1. Ag2ThRb2Se4 (#12), neutral antisite Se on the Ag sublattice (SeAg), 27-atom simulation cell, with respect to the elemental phases: DFT-PBEsol formation energy 1.08 eV
2. SnYLa2N (#10), Zr-for-Y substitution (ZrY), site fraction 1/6: mBEEF density of states within about 0.4 eV of the Fermi level 0.737 states/eV per atom
3. Ta2Zr3Ge3 (#193), neutral Zr vacancy (VZr), 32-atom host supercell: DFT-PBEsol density of states within about 0.4 eV of the Fermi level 0.490 states/eV per atom
4. Rh5Cu (C2/m), (110) surface, 6.8 Å film: hybrid DFT (HSE06) calculated band gap 0.00 eV
5. VSe2, neutral vanadium vacancy (Vac_V) in a sheet, 36-atom host supercell: DFT (r2SCAN) net spin moment of the cell 11 μB, largest spin moment on one atom 1.206 μB
6. AlV4MgC2 (#187), Pb-for-Al substitution (Pb_Al), site fraction 1/4: PET-MAD-S 1.6 (machine-learned potential) substitution energy 1.53 eV
7. NiPtRh2 (#123): DFT-PBEsol density of states within about 0.4 eV of the Fermi level 1.441 states/eV per atom, spin polarisation near the Fermi level -18.38 %, largest spin moment on one atom 0.818 μB
8. Pd2Ti (#139): optB88-vdW density of states within about 0.4 eV of the Fermi level 0.639 states/eV per atom
9. HgCu2SiS4 (#31): r2SCAN0 calculated band gap 2.58 eV
10. Pb2FeBiO6 (C2/m): hybrid DFT (HSE06) (remark: not the ground state) net magnetic moment 0.30 μB/atom
11. Mg4PtPdGe2, (11-20) film, about 9 Å thick: MGGAC calculated band gap 0.00 eV
12. SnGa2Au2(0001) (#194), 6.4 Å slab: DFT-PBEsol (remark: doubtful) work function 4.32 eV
13. Ti4Co3NiSi4 (Pm): DFT-PBEsol volume 12.7 Å³/atom
14. HgZn3S3Te (R3m), neutral S vacancy (site 3 of 3), 32-atom cell: DFT-PBEsol (remark: doubtful: the moment doesn't fit the electron count, so bands are partly filled on this k-mesh) net spin moment of the cell 0.894 μB, largest spin moment on one atom 0.111 μB
15. Au13Pt2 (#2): TASK density of states within about 0.4 eV of the Fermi level 0.272 states/eV per atom
16. Nb2YO6(0 1 0) (#12), 3.8 Å slab: DFT (r2SCAN) mean distance to the nearest neighbour 1.904 Å, distance between the film's outermost nuclei 2.672 Å, shortest distance between two atoms 1.836 Å